Simulation summary

According to r²SCAN, N on O's site in amorphous Ga-Zn oxide (Ga:Zn = 2:1) (charge -1, as a nitride ion, with N bonded to Ga at 1.83 Å, Zn at 1.89 Å, Ga at 1.90 Å) (remark: a learned potential made the glass) has a highest defect-mode frequency in the harmonic, fixed-host approximation of 792 cm-1 and a Bader effective charge of that N of -1.57 e.